Calculated properties

AlNbN2 [P63/mmc] was studied in r2SCAN meta-GGA, where its density equals 6.50 g/cm3, its E_hull (compound itself excluded from the hull) equals 89 meV/atom and its E_coh per atom equals 6.30 eV/atom.

Ba32Ti7SiN32 (100) [P1] was studied in r2SCAN meta-GGA (remark: may be polar), where its surface energy equals 0.61 J m⁻².

GeNb4Se8 [R3m] was studied in r²SCAN+rVV10, where its volume per atom equals 22.2 A^3/atom.

Mg3B2N4 [Ccce] was studied in r2SCAN meta-GGA, where its computed band gap equals 3.02 eV.

InAlO3 [P63/mmc] was studied in r2SCAN meta-GGA, where its density equals 5.80 g/cm3, its E_hull (compound itself excluded from the hull) equals 32 meV/atom and its E_coh per atom equals 5.45 eV/atom.

Within r2SCAN meta-GGA, Ti3WCo2O [Fd-3m] is found to have a volume per atom of 12.8 A^3/atom.

Within r2SCAN meta-GGA, WTc2Si [Fm-3m] is found to have a net magnetization of 0.00 μ_B/atom.

Within r2SCAN meta-GGA, Sc6HfNb5O24 [P-1] is found to have a bulk modulus B of 166 GPa.